DFT results

Calculations on an In atom (neighbours O at 2.04, 2.11, 2.20 and 2.27 Å; nearest metal In at 3.09 Å; 2.08 Å from the defect) with the most spin in its sphere at an O vacancy (charge +1; the missing O was bonded to 3 In; nearest metals In at 2.1 Å, In at 2.2 Å, In at 2.3 Å, Zn at 2.9 Å and Ga at 3.4 Å) in amorphous InGaZnO4 (cooled at 3 K/ps) with DFT (r2SCAN) (remark: a learned potential made the glass; this form is never the stable one in HSE06) yield a spin-up minus spin-down s-electron count in the atomic PAW sphere of 0.083 electrons, a l = 1 projected spin population in the atom's PAW augmentation sphere of 0.045 electrons and a d-orbital spin population in the atom's PAW sphere of 0.006 electrons.